Relaxed structures from a DFT study of Mg at the (10-13)[1-210] symmetric tilt grain boundary in hcp Ru

They can include metastable forms and reference structures, such as a clean host or a free molecule. Learned potentials proposed many of the starting structures, and made any amorphous part.

A bicrystal and its third vector (MgRu131), relaxed in r2SCAN:
132
Lattice="8.1123 0 0 4.0562 8.2173 0 0 0 26.993" pbc="T T T"
Ru 2.028 3.548 0
Ru 4.732 3.548 0
Ru 7.436 3.549 0
Ru 4.731 7.322 0
Ru 7.436 7.32 0
Ru 10.142 7.322 0
Ru 2.027 1.07 1.257
Ru 4.733 1.07 1.257
Ru 7.436 1.068 1.26
Ru 3.38 5.485 1.333
Ru 6.084 5.484 1.333
Ru 8.788 5.484 1.333
Ru 3.38 3.077 2.329
Ru 6.084 3.081 2.325
Ru 8.788 3.081 2.325
Ru 4.732 7.539 2.619
Ru 7.436 7.539 2.619
Ru 10.14 7.539 2.619
Ru 4.733 5.097 3.577
Ru 7.436 5.098 3.577
Ru 10.139 5.097 3.577
Ru 2.028 1.345 3.84
Ru 4.733 1.345 3.84
Ru 7.436 1.343 3.845
Ru 6.084 7.104 4.819
Ru 8.788 7.104 4.819
Ru 11.492 7.104 4.817
Ru 3.38 3.338 5.001
Ru 6.085 3.335 5.004
Ru 8.788 3.335 5.004
Ru 0.678 0.894 6.034
Ru 3.38 0.884 6.042
Ru 6.082 0.894 6.034
Ru 4.73 5.33 6.225
Ru 7.437 5.324 6.237
Ru 10.143 5.33 6.225
Ru 2.026 2.891 7.248
Ru 4.734 2.89 7.248
Ru 7.436 2.886 7.253
Ru 6.085 7.326 7.45
Ru 8.788 7.326 7.449
Ru 11.493 7.326 7.443
Ru 3.38 4.883 8.474
Ru 6.081 4.879 8.466
Ru 8.792 4.879 8.467
Ru 0.674 1.113 8.665
Ru 3.381 1.11 8.667
Ru 6.087 1.113 8.665
Ru 4.727 6.877 9.637
Ru 7.436 6.873 9.649
Ru 10.145 6.877 9.637
Ru 2.03 3.122 9.898
Ru 4.731 3.122 9.898
Ru 7.437 3.107 9.916
Ru 2.017 0.694 10.869
Ru 4.743 0.694 10.869
Ru 7.437 0.66 10.883
Ru 6.076 5.152 11.105
Ru 8.797 5.153 11.106
Ru 3.381 5.121 11.174
Ru 3.38 2.719 12.147
Ru 6.079 2.699 12.133
Ru 8.793 2.7 12.133
Ru 4.749 7.128 12.24
Ru 10.125 7.128 12.241
Ru 7.437 7.183 12.209
Ru 2.02 0.882 13.497
Ru 4.74 0.882 13.497
Ru 7.436 0.91 13.496
Ru 4.659 4.658 13.498
Mg 7.436 4.736 13.497
Ru 10.213 4.659 13.497
Ru 3.38 2.718 14.847
Ru 4.748 7.129 14.753
Ru 10.123 7.129 14.753
Ru 7.436 7.183 14.785
Ru 6.08 2.699 14.861
Ru 8.794 2.699 14.861
Ru 3.38 5.121 15.82
Ru 6.075 5.153 15.888
Ru 8.797 5.153 15.888
Ru 2.017 0.693 16.125
Ru 4.743 0.693 16.125
Ru 7.436 0.661 16.111
Ru 2.029 3.122 17.096
Ru 4.731 3.122 17.095
Ru 7.436 3.107 17.077
Ru 7.436 6.872 17.344
Ru 4.727 6.876 17.357
Ru 10.145 6.876 17.356
Ru 0.672 1.113 18.328
Ru 3.38 1.11 18.327
Ru 6.087 1.113 18.328
Ru 3.38 4.881 18.52
Ru 6.08 4.878 18.528
Ru 8.792 4.878 18.528
Ru 6.084 7.326 19.544
Ru 8.788 7.326 19.543
Ru 11.492 7.326 19.55
Ru 2.026 2.889 19.745
Ru 4.735 2.889 19.746
Ru 7.436 2.885 19.741
Ru 4.73 5.33 20.769
Ru 7.436 5.325 20.756
Ru 10.142 5.33 20.769
Ru 0.678 0.893 20.961
Ru 3.38 0.882 20.952
Ru 6.082 0.893 20.961
Ru 3.38 3.338 21.992
Ru 6.084 3.336 21.989
Ru 8.788 3.336 21.989
Ru 6.085 7.104 22.174
Ru 8.789 7.103 22.174
Ru 11.493 7.103 22.177
Ru 7.436 1.344 23.148
Ru 2.028 1.346 23.154
Ru 4.733 1.346 23.154
Ru 4.734 5.098 23.417
Ru 7.437 5.097 23.417
Ru 10.139 5.097 23.417
Ru 4.732 7.539 24.374
Ru 7.436 7.539 24.374
Ru 10.14 7.539 24.374
Ru 3.38 3.077 24.665
Ru 6.084 3.081 24.669
Ru 8.789 3.081 24.668
Ru 2.027 1.07 25.737
Ru 4.733 1.07 25.737
Ru 7.436 1.068 25.734
Ru 3.38 5.485 25.66
Ru 6.084 5.484 25.659
Ru 8.788 5.484 25.659

A bicrystal and its third vector (MgRu87), relaxed in r2SCAN:
88
Lattice="5.4082 0 0 1.352 8.2173 0 0 0.0001 27.0083" pbc="T T T"
Ru 2.025 3.548 0.002
Ru 4.735 3.55 0.002
Ru 2.029 7.322 0.001
Ru 4.735 7.324 0.002
Ru 2.029 1.072 1.257
Ru 4.733 1.072 1.257
Ru 3.381 5.485 1.33
Ru 6.086 5.486 1.337
Ru 0.677 3.084 2.326
Ru 3.381 3.079 2.334
Ru 2.028 7.54 2.619
Ru 4.733 7.539 2.621
Ru 2.03 5.098 3.578
Ru 4.733 5.1 3.578
Ru 2.029 1.348 3.841
Ru 4.733 1.345 3.841
Ru 3.382 7.108 4.817
Ru 6.085 7.106 4.816
Ru 0.677 3.337 5.008
Ru 3.381 3.339 5
Ru 0.677 0.895 6.032
Ru 3.382 0.888 6.045
Ru 2.029 5.332 6.222
Ru 4.732 5.326 6.235
Ru 2.028 2.892 7.249
Ru 4.735 2.889 7.252
Ru 3.384 7.331 7.447
Ru 6.082 7.33 7.447
Ru 3.38 4.883 8.463
Ru 6.087 4.881 8.463
Ru 0.678 1.11 8.672
Ru 3.379 1.116 8.669
Ru 2.032 6.887 9.633
Ru 4.731 6.871 9.654
Ru 2.027 3.123 9.895
Ru 4.733 3.115 9.921
Ru 2.019 0.703 10.886
Ru 4.742 0.676 10.873
Ru 6.096 5.15 11.101
Ru 3.368 5.15 11.106
Ru 0.688 2.701 12.137
Ru 3.369 2.693 12.137
Ru 2.026 7.114 12.245
Ru 4.734 7.179 12.219
Ru 2.024 0.88 13.506
Ru 4.734 0.903 13.506
Ru 2.035 4.674 13.505
Mg 4.737 4.726 13.506
Ru 2.027 7.114 14.766
Ru 4.734 7.18 14.793
Ru 0.688 2.701 14.874
Ru 3.369 2.693 14.875
Ru 6.096 5.15 15.911
Ru 3.368 5.151 15.905
Ru 2.019 0.703 16.125
Ru 4.743 0.677 16.139
Ru 2.028 3.123 17.117
Ru 4.733 3.115 17.09
Ru 2.032 6.887 17.378
Ru 4.731 6.871 17.357
Ru 0.678 1.11 18.34
Ru 3.379 1.116 18.342
Ru 3.38 4.883 18.548
Ru 6.087 4.881 18.548
Ru 3.385 7.331 19.565
Ru 6.082 7.33 19.565
Ru 2.028 2.892 19.762
Ru 4.735 2.889 19.759
Ru 2.03 5.332 20.789
Ru 4.732 5.326 20.776
Ru 0.677 0.895 20.979
Ru 3.382 0.888 20.966
Ru 0.678 3.337 22.003
Ru 3.381 3.339 22.011
Ru 3.382 7.108 22.194
Ru 6.085 7.106 22.195
Ru 2.029 1.348 23.17
Ru 4.733 1.345 23.171
Ru 2.03 5.099 23.434
Ru 4.733 5.1 23.434
Ru 2.029 7.541 24.392
Ru 4.733 7.539 24.391
Ru 0.677 3.084 24.685
Ru 3.381 3.079 24.677
Ru 3.381 5.485 25.681
Ru 6.086 5.487 25.674
Ru 2.029 1.072 25.754
Ru 4.733 1.073 25.754

A bicrystal and its third vector (MgRu43), relaxed in r2SCAN:
{"group": "Amm2", "cell": {"a": 27.063, "b": 2.704, "c": 16.435}, "sites": [["Mg", "2b", 0.5, 0, 0.0343], ["Ru", "2a", 0, 0, 0.1961], ["Ru", "2a", 0, 0, 0.9665], ["Ru", "2b", 0.5, 0, 0.8042], ["Ru", "4c", 0.0465, 0, 0.8156], ["Ru", "4c", 0.0492, 0, 0.5843], ["Ru", "4c", 0.0861, 0, 0.4379], ["Ru", "4c", 0.0967, 0, 0.2091], ["Ru", "4c", 0.1321, 0, 0.0606], ["Ru", "4c", 0.1418, 0, 0.8324], ["Ru", "4c", 0.1779, 0, 0.6831], ["Ru", "4c", 0.1849, 0, 0.4536], ["Ru", "4c", 0.2231, 0, 0.3045], ["Ru", "4c", 0.23, 0, 0.0746], ["Ru", "4c", 0.2679, 0, 0.9262], ["Ru", "4c", 0.2753, 0, 0.6963], ["Ru", "4c", 0.3122, 0, 0.5473], ["Ru", "4c", 0.3207, 0, 0.3179], ["Ru", "4c", 0.3564, 0, 0.1694], ["Ru", "4c", 0.3662, 0, 0.9402], ["Ru", "4c", 0.4028, 0, 0.7921], ["Ru", "4c", 0.4082, 0, 0.5639], ["Ru", "4c", 0.4484, 0, 0.412], ["Ru", "4c", 0.4524, 0, 0.1843]]}
